{"formula": "gas-phase oxidative addition MoCp2 + SiH4 → MoH(SiH3)Cp2", "xc": "transition-state theory with Eckart tunneling on ωB97M-V//ωB97X-D3(BJ)", "remark": "this method missed its lab check on rates; spin-contaminated; needs a change of spin, so may be far slower; may be far slower at low pressure", "log₁₀ k∞ at 100 °C (singlet PES, k∞ in cm³ molec⁻¹ s⁻¹)": -18.8, "log₁₀ k∞ at 200 °C (singlet PES, k∞ in cm³ molec⁻¹ s⁻¹)": -17.5, "log₁₀ k∞ at 300 °C (singlet PES, k∞ in cm³ molec⁻¹ s⁻¹)": -16.7, "log₁₀ k∞ at 400 °C (singlet PES, k∞ in cm³ molec⁻¹ s⁻¹)": -16.1}
{"formula": "formation of MoH(OH)F4 from MoOF4 and H2 via gas-phase addition", "xc": "transition-state theory with Eckart tunneling on PBE0-D3(BJ)//ωB97X-D3(BJ)", "remark": "not checked against measurements; may be far slower at low pressure", "log₁₀[k∞(100 °C)/(cm³ molec⁻¹ s⁻¹)]": -41.1, "log₁₀[k∞(200 °C)/(cm³ molec⁻¹ s⁻¹)]": -35.0, "log₁₀[k∞(300 °C)/(cm³ molec⁻¹ s⁻¹)]": -31.0, "log₁₀[k∞(400 °C)/(cm³ molec⁻¹ s⁻¹)]": -28.1}
{"formula": "gas-phase reaction HfI4 + Si(OH)(NH2)3 → Hf(OSi(NH2)3)I3 + HI", "case": "second reactant: a molecular model of a silanol on nitride; surface modeled: silicon nitride", "xc": "transition-state theory with Eckart tunneling on PW6B95-D3(BJ)//ωB97X-D3(BJ)", "remark": "not checked against measurements; another of the model's groups binds in the highest saddle, which may lie too low; overstated, as the saddle lies below the reactants", "log₁₀[k∞(100 °C)/(cm³ molec⁻¹ s⁻¹)]": -9.8, "log₁₀[k∞(200 °C)/(cm³ molec⁻¹ s⁻¹)]": -10.8, "log₁₀[k∞(300 °C)/(cm³ molec⁻¹ s⁻¹)]": -11.7, "log₁₀[k∞(400 °C)/(cm³ molec⁻¹ s⁻¹)]": -12.4}
{"formula": "homogeneous gas reaction CoCl2 + SiH3 → CoCl + SiH3Cl (abstraction route)", "xc": "transition-state theory with Eckart tunneling on r2SCAN-D4//ωB97X-D3(BJ)", "remark": "not checked against measurements; in ωB97M-V at 300 °C it's limited by collisions, so only an upper bound; part of the path wasn't followed, so the barrier may be higher; overstated, as the saddle lies below the reactants", "log₁₀[k∞(100 °C)/(cm³ molec⁻¹ s⁻¹)]": -9.4, "log₁₀[k∞(200 °C)/(cm³ molec⁻¹ s⁻¹)]": -9.3, "log₁₀[k∞(300 °C)/(cm³ molec⁻¹ s⁻¹)]": -9.3, "log₁₀[k∞(400 °C)/(cm³ molec⁻¹ s⁻¹)]": -9.2}
{"formula": "gas-phase protolysis Ru(C2H5)Cp(CO)2 + CH3OH → Ru(C2H5)(CH3O)(CO)2 + CpH", "xc": "transition-state theory with Eckart tunneling on PW6B95-D3(BJ)//ωB97X-D3(BJ)", "remark": "the same calculation in ωB97M-V missed its lab check on rates; part of the path wasn't followed, so the barrier may be higher", "log₁₀[k∞(100 °C)/(cm³ molec⁻¹ s⁻¹)]": -34.9, "log₁₀[k∞(200 °C)/(cm³ molec⁻¹ s⁻¹)]": -30.7, "log₁₀[k∞(300 °C)/(cm³ molec⁻¹ s⁻¹)]": -27.9, "log₁₀[k∞(400 °C)/(cm³ molec⁻¹ s⁻¹)]": -25.9}
{"formula": "gas-phase protolysis Rh(C2H4)2Cp + HI → Rh(C2H4)2I + CpH", "xc": "transition-state theory with Eckart tunneling on ωB97M-V//ωB97X-D3(BJ)", "remark": "this method missed its lab check on rates", "log₁₀[k∞(100 °C)/(cm³ molec⁻¹ s⁻¹)]": -24.4, "log₁₀[k∞(200 °C)/(cm³ molec⁻¹ s⁻¹)]": -22.2, "log₁₀[k∞(300 °C)/(cm³ molec⁻¹ s⁻¹)]": -20.7, "log₁₀[k∞(400 °C)/(cm³ molec⁻¹ s⁻¹)]": -19.7}
{"formula": "the gas-phase addition MoO2I2 + N2H4 → MoO(NH2NH)(OH)I2", "xc": "transition-state theory with Eckart tunneling on PW6B95-D3(BJ)//ωB97X-D3(BJ)", "remark": "not checked against measurements; may be far slower at low pressure", "log₁₀[k∞(100 °C)/(cm³ molec⁻¹ s⁻¹)]": -22.0, "log₁₀[k∞(200 °C)/(cm³ molec⁻¹ s⁻¹)]": -20.7, "log₁₀[k∞(300 °C)/(cm³ molec⁻¹ s⁻¹)]": -19.7, "log₁₀[k∞(400 °C)/(cm³ molec⁻¹ s⁻¹)]": -19.0}
{"formula": "homogeneous gas reaction RhCl(PF3)2 + CH3 → Rh(PF3)2 + CH3Cl (abstraction route)", "xc": "transition-state theory with Eckart tunneling on PBE0-D3(BJ)//ωB97X-D3(BJ)", "remark": "not checked against measurements", "log₁₀[k∞(100 °C)/(cm³ molec⁻¹ s⁻¹)]": -15.6, "log₁₀[k∞(200 °C)/(cm³ molec⁻¹ s⁻¹)]": -15.0, "log₁₀[k∞(300 °C)/(cm³ molec⁻¹ s⁻¹)]": -14.7, "log₁₀[k∞(400 °C)/(cm³ molec⁻¹ s⁻¹)]": -14.4}